Simulation summary

compound	symmetry	system	functional	remark	result
AlGaNbTi	Pmmm	+2% biaxial strain in the (100) plane, other dimensions held	vdW-DF3-opt2	-	density of states within about 0.2 eV of the Fermi level 0.562 states/eV per atom; mean Fermi velocity 4.760 10⁵ m/s; energy relative to the unstrained cell 10.45 meV/atom; mean in-plane stress, positive in tension 5.342 GPa
Al₂W	Cmcm	-	MN12-L	-	density of states within about 0.2 eV of the Fermi level 0.240 states/eV per atom
Ga₃MgY₄	P4/mmm	-	DFT-r2SCAN	-	density of states within about 0.2 eV of the Fermi level 0.536 states/eV per atom
Hf₂OSi	P6₃/mmc	-	r²SCAN+SOC	-	density of states within about 0.2 eV of the Fermi level 0.266 states/eV per atom
AsBaMn₂P	I4mm	-	optB86b-vdW+SOC	-	density of states within about 0.2 eV of the Fermi level 0.626 states/eV per atom; largest spin moment on one atom 1.570 μB; largest orbital moment on one atom, in size 0.030 μB
MgPd5Al4	P4/mmm	-	DFT (LDA)	-	density of states within about 0.2 eV of the Fermi level 0.334 states/eV per atom
Ag₂Rh₅	I4/mmm	+1% uniaxial strain along [001]	r²SCAN-L	-	density of states within about 0.2 eV of the Fermi level 1.182 states/eV per atom
CoB (cobalt monoboride)	Cmcm	+3.38% shear strain between [010] and [100]	DFT-r2SCAN	-	density of states within about 0.2 eV of the Fermi level 0.322 states/eV per atom; mean Fermi velocity 3.316 10⁵ m/s; energy relative to the unstrained cell 4.539 meV/atom; shear stress 5.681 GPa
NbNi₂Si₃	P4̄m2	-	DFT-HSE06	-	density of states within about 0.2 eV of the Fermi level 0.319 states/eV per atom; shear modulus (Hill average) 64.97 GPa; Young's modulus (Hill average) 173.8 GPa; elastic constant C11 311.0 GPa; elastic constant C12 90.22 GPa; elastic constant C13 132.1 GPa
GeYZn₂	P4/mmm	-	DFT (LDA)	-	density of states within about 0.2 eV of the Fermi level 0.271 states/eV per atom; mean Fermi velocity 9.133 10⁵ m/s; shear modulus (Hill average) 62.66 GPa; Young's modulus (Hill average) 153.4 GPa; elastic constant C11 175.1 GPa; elastic constant C12 78.92 GPa
GeNiPd	P4/nmm	+0.5% uniaxial strain along [001]	DFT-r2SCAN	-	density of states within about 0.2 eV of the Fermi level 0.163 states/eV per atom; Drude plasma energy (mean over directions) 3.383 eV; Drude plasma energy (in the basal plane) 3.431 eV; Drude plasma energy (along c) 3.285 eV; resistivity times mean free path, ρλ (mean over directions) 27.66 10⁻¹⁶ Ω m²; resistivity times mean free path, ρλ (in the basal plane) 26.09 10⁻¹⁶ Ω m²
AsGeNi₅	P4/mmm	-	optB86b-vdW	-	density of states within about 0.2 eV of the Fermi level 0.603 states/eV per atom
Ag₂Al₃Ba	P6/mmm	-	DFT-r2SCAN	-	density of states within about 0.2 eV of the Fermi level 0.342 states/eV per atom; Drude plasma energy (mean over directions) 5.114 eV; Drude plasma energy (in the basal plane) 5.013 eV; Drude plasma energy (along c) 5.311 eV; resistivity times mean free path, ρλ (mean over directions) 16.00 10⁻¹⁶ Ω m²; resistivity times mean free path, ρλ (in the basal plane) 16.09 10⁻¹⁶ Ω m²
N₂Sc₃	P3̄m1	+1.5% biaxial strain in the (0001) plane, other dimensions held	DFT-PBEsol	-	density of states within about 0.2 eV of the Fermi level 0.314 states/eV per atom; energy relative to the unstrained cell 7.181 meV/atom; mean in-plane stress, positive in tension 5.367 GPa
CGaHf₂	R3̄m	+0.75% uniaxial strain along [11-20]	DFT-HSE06	-	density of states within about 0.2 eV of the Fermi level 0.231 states/eV per atom; mean Fermi velocity 6.619 10⁵ m/s; energy relative to the unstrained cell 0.734 meV/atom; uniaxial stress, positive in tension 1.893 GPa
C₂HfV₂	R3̄m	-	DFT-PBEsol	-	density of states within about 0.2 eV of the Fermi level 0.428 states/eV per atom; shear modulus (Hill average) 117.6 GPa; Young's modulus (Hill average) 300.4 GPa; elastic constant C11 425.0 GPa; elastic constant C12 112.3 GPa; elastic constant C13 131.2 GPa
face-centered cubic platinum	-	-0.5% biaxial strain in the (110) plane	DFT-HSE06	-	density of states within about 0.2 eV of the Fermi level 1.409 states/eV per atom; mean Fermi velocity 5.058 10⁵ m/s; energy relative to the unstrained cell 0.186 meV/atom; mean in-plane stress, positive in tension -0.544 GPa
CHf₂N₃Ti₂	Pmmm	-	OFR2	-	density of states within about 0.2 eV of the Fermi level 0.345 states/eV per atom
Al₃PtTi₂	P3m1	-	r²SCAN-L	-	density of states within about 0.2 eV of the Fermi level 0.591 states/eV per atom
Ba₂NaSr	Cmmm	-	DFT-PBEsol	doubtful: it relaxed to a cell whose proportions differ from the given one's by over 8%	density of states within about 0.2 eV of the Fermi level 1.411 states/eV per atom; mean Fermi velocity 2.136 10⁵ m/s; Drude plasma energy (mean over directions) 2.442 eV; Drude plasma energy (in the basal plane) 2.598 eV; Drude plasma energy (along c) 2.093 eV; resistivity times mean free path, ρλ (mean over directions) 25.67 10⁻¹⁶ Ω m²
NPdZr₂	R3m	-	DFT-HSE06	-	density of states within about 0.2 eV of the Fermi level 0.483 states/eV per atom; mean Fermi velocity 3.667 10⁵ m/s
LaGaAl3	I4mm	-	OFR2	-	density of states within about 0.2 eV of the Fermi level 0.482 states/eV per atom
BaCaN4	C2	-3% biaxial strain in the (001) plane, other dimensions held	DFT-PBEsol	-	density of states within about 0.2 eV of the Fermi level 0.438 states/eV per atom; energy relative to the unstrained cell 12.42 meV/atom; mean in-plane stress, positive in tension -4.761 GPa
CoGe₂PtSi₂	R3̄m	on the lattice of CoNiGe2Si2	DFT-r2SCAN	-	density of states within about 0.2 eV of the Fermi level 0.165 states/eV per atom; Drude plasma energy (mean over directions) 5.082 eV; Drude plasma energy (in the basal plane) 5.333 eV; Drude plasma energy (along c) 4.538 eV; resistivity times mean free path, ρλ (mean over directions) 17.64 10⁻¹⁶ Ω m²; resistivity times mean free path, ρλ (in the basal plane) 16.24 10⁻¹⁶ Ω m²